| Compound | Symmetry | System | Theory | Remark | Result |
|---|---|---|---|---|---|
| TaTi₃Si₄C₈ | R3m | pressure: 8 GPa | r2SCAN+SOC | - | density of states within about 0.4 eV of the Fermi level 0.161 states/eV per atom |
| AgSb₂Br₁₂ | P-1 | - | rVV10 | - | density of states within about 0.4 eV of the Fermi level 0.645 states/eV per atom |
| Ba₃Sc₂O₇ | I4/mmm | - | LAK | doubtful: the average over energy may be far from the value at the Fermi level itself, and can even change the other way | density of states within about 0.4 eV of the Fermi level 0.986 states/eV per atom |
| MnFe₈Pt₃ | P2/m | - | HSE06 hybrid DFT | not the ground state | density of states within about 0.4 eV of the Fermi level 0.288 states/eV per atom; spin polarisation near the Fermi level -38.95 %; largest spin moment on one atom 4.133 μB |
| Co₂Pt₂Ni₃Al₇ | P4/mmm | -2% (001) biaxial strain | HSE06 hybrid DFT | - | density of states within about 0.4 eV of the Fermi level 0.259 states/eV per atom; energy relative to the unstrained cell 7.245 meV/atom; mean in-plane stress, positive in tension -5.183 GPa |
| Nb3Mo13 | Amm2 | - | HSE06 hybrid DFT | - | density of states within about 0.4 eV of the Fermi level 0.442 states/eV per atom |
| MoReS4 | P-3m1 | at 1 GPa | r2SCAN+D3(BJ) | - | density of states within about 0.4 eV of the Fermi level 0.517 states/eV per atom |
| WNb3S7Te | Pm | +2.4% biaxial strain in the (001) plane | DFT-LDA | - | density of states within about 0.4 eV of the Fermi level 0.614 states/eV per atom |
| Ag₅Te₂Se | C2/c | - | r2SCAN meta-GGA | doubtful: the average over energy may be far from the value at the Fermi level itself, and can even change the other way | density of states within about 0.4 eV of the Fermi level 0.367 states/eV per atom |
| Ag₂Sn₂SiGeSe₈ | C2 | -1% (010) biaxial strain | r2SCAN meta-GGA | - | density of states within about 0.4 eV of the Fermi level 0.362 states/eV per atom; energy relative to the unstrained cell 0.243 meV/atom; mean in-plane stress, positive in tension -0.134 GPa |
| Sr₄PdCuZn₂ | P-62m | - | HSE06 hybrid DFT | doubtful | density of states within about 0.4 eV of the Fermi level 0.603 states/eV per atom |
| TiNb₃S₈ | P-3m1 | -2% (0001) biaxial strain | rev-vdW-DF2 | - | density of states within about 0.4 eV of the Fermi level 0.462 states/eV per atom; energy relative to the unstrained cell 10.30 meV/atom; mean in-plane stress, positive in tension -4.251 GPa |
| MnCo₂Al | Pm-3m | - | r2SCAN meta-GGA | doubtful: the average over energy may be far from the value at the Fermi level itself, and can even change the other way | density of states within about 0.4 eV of the Fermi level 0.812 states/eV per atom |
| La3TiSb5 | P63/mcm | -2% uniaxial strain along [11-20] | MS-PBEl | doubtful | density of states within about 0.4 eV of the Fermi level 0.403 states/eV per atom |
| La₄CuO₇ | C2/m | - | MGGAC | - | density of states within about 0.4 eV of the Fermi level 0.063 states/eV per atom |
| CuInSbS4 | Imma | - | HSE06 hybrid DFT | - | density of states within about 0.4 eV of the Fermi level 0.242 states/eV per atom |
| Ni₂Pd₈Ga | C2/m | FM ordering | DFT-LDA | - | density of states within about 0.4 eV of the Fermi level 1.338 states/eV per atom; spin polarisation near the Fermi level -25.68 % |
| C₂₀H₁₆Br₄InS₈Se₈ | P-1 | pressure: 1 GPa | HSE06+D3(BJ) | - | density of states within about 0.4 eV of the Fermi level 0.053 states/eV per atom |
| TaRuCoGa | P-43m | - | HSE03 | - | density of states within about 0.4 eV of the Fermi level 0.220 states/eV per atom; spin polarisation near the Fermi level 90.22 %; largest spin moment on one atom 1.488 μB |
| Ge₅SnSe₄Te₂ | Pmm2 | - | DFT (PBEsol) | - | density of states within about 0.4 eV of the Fermi level 0.339 states/eV per atom |
| FeIr₃ | Pm-3m | +2.25% biaxial strain parallel to (111), zero out-of-plane strain | BEEF-vdW | - | density of states within about 0.4 eV of the Fermi level 1.115 states/eV per atom; largest spin moment on one atom 2.688 μB |
| Cu₅AuAg₂In₆Sn₂ | Fmm2 | +1.2% (010) biaxial strain | DFT (PBEsol) | doubtful | density of states within about 0.4 eV of the Fermi level 0.301 states/eV per atom; energy relative to the unstrained cell 1.462 meV/atom |
| ZrRuSi | Pnma | - | GAM | - | density of states within about 0.4 eV of the Fermi level 0.667 states/eV per atom |
| Au₈Ag₃ | C2/m | - | DFT-LDA | - | density of states within about 0.4 eV of the Fermi level 0.276 states/eV per atom |
| Co₉Cu₅ | Amm2 | +3.6% biaxial strain parallel to (001), zero out-of-plane strain | DFT (PBEsol) | - | density of states within about 0.4 eV of the Fermi level 1.038 states/eV per atom; spin polarisation near the Fermi level -65.83 %; largest spin moment on one atom 1.643 μB; mean in-plane stress, positive in tension 14.41 GPa |
| PdCu₆Al₇ | P2/m | - | r2SCAN+rVV10 | - | density of states within about 0.4 eV of the Fermi level 0.203 states/eV per atom |
| Au7Cu2In2 | Immm | +1.5% biaxial strain in the (001) plane | DFT (PBEsol) | - | density of states within about 0.4 eV of the Fermi level 0.318 states/eV per atom; energy relative to the unstrained cell 3.260 meV/atom; mean in-plane stress, positive in tension 2.006 GPa |
| Pt₂Ni₃TiAl₆ | Amm2 | [100] axis strained by +2.25%, remaining dimensions unchanged | rMS-RPBEl | doubtful: the average over energy may be far from the value at the Fermi level itself, and can even change the other way | density of states within about 0.4 eV of the Fermi level 0.456 states/eV per atom |
| Hf₂Sn₃Se₁₀ | C2/m | -0.75% (001) biaxial strain | rev-vdW-DF2 | - | density of states within about 0.4 eV of the Fermi level 0.321 states/eV per atom; energy relative to the unstrained cell 0.706 meV/atom; mean in-plane stress, positive in tension -0.571 GPa |
| Zr₄In₂AlGa | Cmmm | +2% (001) biaxial strain | optB88-vdW | - | density of states within about 0.4 eV of the Fermi level 0.706 states/eV per atom |
| Co₃Ni₅Al₄ | P3m1 | - | r2SCAN meta-GGA | - | density of states within about 0.4 eV of the Fermi level 0.631 states/eV per atom; spin polarisation near the Fermi level -32.49 %; largest spin moment on one atom 1.949 μB |
| VSn₃Se₈ | P2/m | - | v2-sregTM | - | density of states within about 0.4 eV of the Fermi level 0.402 states/eV per atom; spin polarisation near the Fermi level 43.51 %; largest spin moment on one atom 1.146 μB |